formula  system  functional  remark  IR intensity per cell from the dynamic dipole normal to the surface [km/mol]
OH-terminated α-cristobalite SiO2(101) with 4.9 single Si-OH groups per nm²  band of the Si-O stretch of OH bonded to Si (mixed with the bend of OH bonded to Si; motion of the slab's own bonds; the lower in wavenumber of 2 such; one mode per cell) at the reacting site before the step O-HfCl3* + Me2NNH2 → O-HfCl2(NHNMe2)* + HCl (earlier: HfCl4 binds at O-H and loses Cl as HCl), cell area 1.6 nm²  rev-vdW-DF2  not checked against measurements  0.9